amorphous InGaZnO₄ with a low mass density of 5.53 g cm⁻³, O atom (bonded to 1 In, 1 Ga and 2 Zn at 1.88 to 2.26 Å), quenched structure 4, no defects; DFT-r2SCAN (remark: such values missed their lab check; a learned potential made the glass); oxygen-17 quadrupolar coupling C_Q 3.19 MHz; electric-field-gradient (EFG) asymmetry η 0.16